Calculations on CoMoSi (P4/nmm) with DFT (PBEsol) yield a computed E$_{g}$ of 0.00 eV.

With DFT (PBEsol), we obtain for MoCo5 (Cmmm) a ΔH$_{f}$ of 0.03 eV per atom.

With DFT (r2SCAN), we obtain for O$_{6}$TaTi$_{2}$ (P$\bar{3}$1m) (P$\bar{3}$1m ordering, 33% unlike pairs) a calculated density of 6.264 g/cm^3, a mean nearest-neighbour distance of 1.954 angstrom, a unit cell dimension a of 5.081 angstrom and a length of lattice vector c of 8.839 angstrom.

With rVV10, we obtain for Al$_{3}$As$_{2}$P (P$\bar{3}$m1) a ΔH$_{f}$ of -0.20 eV per atom.